Simulation summary

When Y4GaCBi (Cmcm) is calculated with DFT (r2SCAN), the solar absorptance of an opaque sample is 54 %, the visible light transmittance of a 10 nm film is 36 %, the width of the hyperbolic frequency range is 0.00 eV and the average interband dielectric loss factor ε″ over the 800–2500 nm band is 23. When SrAgSb (P-62m) is calculated with r2SCAN+rVV10, the solar absorptance of an opaque sample is 57 %, the visible light transmittance of a 10 nm film is 23 %, the width of the hyperbolic frequency range is 0.00 eV and the average interband dielectric loss factor ε″ over the 800–2500 nm band is 2.8. When α-BaAl2Ge2 is calculated with DFT (r2SCAN), the solar absorptance of an opaque sample is 52 %, the visible light transmittance of a 10 nm film is 14 %, the width of the hyperbolic frequency range is 0.00 eV and the average interband dielectric loss factor ε″ over the 800–2500 nm band is 4.2. We ran r2SCAN+rVV10 on Ru2I5Cl (Amm2) and found that its solar absorptance of an opaque sample is 70 %, its visible light transmittance of a 10 nm film is 47 %, its width of the hyperbolic frequency range is 0.00 eV and its average interband dielectric loss factor ε″ over the 800–2500 nm band is 2.5. We ran DFT (r2SCAN) on ZrNb4S8 (P63/mmc) and found that its solar absorptance of an opaque sample is 61 %, its visible light transmittance of a 10 nm film is 36 %, its width of the hyperbolic frequency range is 0.00 eV and its average interband dielectric loss factor ε″ over the 800–2500 nm band is 6.8. We ran DFT (r2SCAN) on TiS (P-6m2) and found that its solar absorptance of an opaque sample is 50 %, its visible light transmittance of a 10 nm film is 25 %, its width of the hyperbolic frequency range is 0.00 eV and its average interband dielectric loss factor ε″ over the 800–2500 nm band is 23. When Mg3Cr3O8 (R-3m) is calculated with r2SCAN+U, the solar absorptance of an opaque sample is 87 %, the visible light transmittance of a 10 nm film is 94 %, the width of the hyperbolic frequency range is 0.00 eV and the average interband dielectric loss factor ε″ over the 800–2500 nm band is 1.8. When Sr3Ca4Sn3N2 (Cmmm) is calculated with DFT (r2SCAN), the solar absorptance of an opaque sample is 62 %, the visible light transmittance of a 10 nm film is 36 %, the width of the hyperbolic frequency range is 0.00 eV and the average interband dielectric loss factor ε″ over the 800–2500 nm band is 6.7.